{"formula": "half-Heusler TiPtGe", "case": "substitutional Lu impurity at the Pt site (Lu_Pt), 1 in 8", "xc": "PET-OMat-S+D3(BJ) (machine-learned potential)", "substitution energy E_sub [eV]": 1.19}
{"formula": "Cd2Zn3O5", "sg": "R-3m", "case": "Hg substituting for Cd, 1 in 8", "xc": "vdW-DF2", "remark": "doubtful: it includes the strain energy of another functional's geometry", "substitution energy E_sub [eV]": 2.31}
{"formula": "Sc3ZnAl2", "sg": "P4/mmm", "case": "substitutional Li impurity at the Zn site (Li_Zn), 1 in 4", "xc": "DFT (r2SCAN)", "substitution energy E_sub [eV]": 0.83}
{"formula": "Y4SiGeS2", "sg": "I-4m2", "case": "substitutional As impurity at the Ge site (As_Ge), 1 in 4", "xc": "hybrid DFT (HSE06)", "remark": "doubtful: it includes the strain energy of another functional's geometry", "substitution energy E_sub [eV]": -1.85}
{"formula": "KAcCl4", "sg": "P4/mmm", "case": "substitutional Ba impurity at the K site (Ba_K), 1 in 4", "xc": "hybrid DFT (HSE06)", "remark": "doubtful: it includes the strain energy of another functional's geometry", "substitution energy E_sub [eV]": 0.71}
{"formula": "Pt5AgSi", "sg": "P4/mmm", "case": "substitutional Al impurity at the Si site (Al_Si), 1 in 4", "xc": "DFT (PBEsol)", "substitution energy E_sub [eV]": 0.49}
{"formula": "CaLaAl2Si2", "sg": "P-3m1", "case": "substitutional Na impurity at the Ca site (Na_Ca), 1 in 4", "xc": "PET-OMAD-S (machine-learned potential)", "substitution energy E_sub [eV]": 1.52}
{"formula": "LiPbBr3", "sg": "P21/m", "case": "substitutional Cu impurity at the Pb site (Cu_Pb), 1 in 6", "xc": "DFT (r2SCAN)", "substitution energy E_sub [eV]": 2.34}